compound & space group & system & theory & remark & result \\
\hline
Pd₂Al₃ & P3̄m1 & free-standing [101̄0] nanowire (d = 0.64 nm), 15 atoms per repeat, as Al9Pd6, 300 K, current along the wire & DFT-r2SCAN & not checked against measurements; partly reconstructed from the ideal cut & ballistic Landauer conductance 3.32 G₀; area-normalized ballistic conductance 0.789 ×10¹⁵ S/m²; (G_bal/A)/(G_bal/A)_bulk 1.44; (σ/τ)/(σ/τ)_bulk at equal constant τ 0.762 \\
Ca/Nb co-substituted Pca2₁ ZrO₂ (Ca on 6.25% of cation sites, Nb on 12.5% of cation sites) & - & stress-free, one quasi-random Zr26Nb4Ca2O64 cell & DFT (LDA) & - & mean static relative permittivity at constant strain 26.9; static relative permittivity ε_r along the long axis a at constant strain 22.7; static dielectric tensor component ε_22 at constant strain 30.6; static dielectric constant along the polar c axis at fixed strain 27.3 \\
β-Si₃N₄ & P6₃/m & Si–Mg defect pair (Si_N–Mg_Si), on the N site with 3 Si neighbours at a mean 1.73 Å, net spin 1 μB at charge 0 and 0 μB at charge -1, in a metastable form at charge -1 & DD-r2SCAN + one-dimensional multiphonon theory with HSE06 coupling & such values missed their lab check badly, and real capture can be far faster & electron capture cross-section σ_n at 300 K via direct multiphonon emission, defect charge q = 0 before capture 8e-21 cm² \\
tetragonal PbTiO3 & P4mm & Mn on Ti's site & r2SCAN with HSE06 band edges & not converged with the cell's size; less sure for a partly filled d or f shell; a charge may not be stable; the host's gap is unsure; this method missed its lab check & (0/+) defect level above the top of the valence band 0.04 eV; (0/+) defect level below the bottom of the conduction band 3.02 eV \\
amorphous Ga-Zn-O with Ga:Zn = 1:1 & - & Ga atom (bonded to 4 O; 3.97 Å from the defect) at interstitial H (charge +1; as a hydroxyl; nearest metals Ga at 2.4 Å, Zn at 2.7 Å, Ga at 2.8 Å, Zn at 2.8 Å and Ga at 3.4 Å) & LAK on r2SCAN geometries & such values missed their lab check; a learned potential made the glass & C_Q (e²qQ/h) of ⁷¹Ga -8.9 MHz \\
CH₃CH₂I* → CH₃CHI* + H* on Mo(110) already carrying 5.3 × 10¹⁴ I adatoms/cm² & - & 1.12 nm² cell & RPBE//rev-vdW-DF2 & the layer rearranges into a higher form than its reference, and a lower one may exist; the barrier may be too high, as the path starts above the reactants' lowest state & reverse reaction barrier with respect to separately adsorbed products 0.71 eV \\
fragmentation of the adsorbed aluminum amidinate Al(Me-amd)(CH₃)₂ into adsorbed Al(Me-amd)(CH₃) and adsorbed CH₃ on Al₃Sc(111) terminated by a plane of aluminum and scandium atoms & - & Me-amd: N,N'-dimethylacetamidinate & harmonic transition-state theory on RPBE//rev-vdW-DF2 & - & log10 of the fraction of gas-phase collisions with the surface that lead to reaction at 300 °C -14.5 \\
NH₂/H-terminated Si(100)-(2×1) (one of each per dimer, all NH₂ on the same side of the dimer row) & - & surface N atom (bonded to H and Si, and to In of the adsorbate; level with the adsorbate-free surface's top heavy atom) beside the adsorbed product of the step N-H* + InMe3 → N-InMe2* + CH4, coverage 0.85 per nm² & PBEsol ΔSCF on r2SCAN+rVV10 geometries & its lab check passed, but had no case like this; the product may have lower forms & binding energy E_b of the nitrogen 1s level with respect to the vacuum level of the surface without adsorbates (calibrated to one measured line) 400.87 eV \\